Cl₃F (Cmc2₁) | HSE06+D3 | CBM effective mass: 1.59 mₑ
Mn2Co3Zn (P-3m1) | SOGGA | formation energy: 0.0 eV atom⁻¹